{"compound": "free-standing (100) film of 6 cation layers cut from body-centred tetragonal (P42/mnm) AlN", "system": "indexed on a 5.3 × 5.3 × 3.1 Å cell, bare", "method": "r2SCAN+rVV10", "remark": "this method missed its lab check", "change from the bulk in the spacing between cation layers 1 and 2 (counted from the surface, mean of both faces) [%]": -5.3, "change from the bulk in the spacing between cation layers 2 and 3 (counted from the surface, mean of both faces) [%]": -1.0, "change from the bulk in the spacing between cation layers 3 and 4 (counted from the surface, mean of both faces) [%]": -0.4}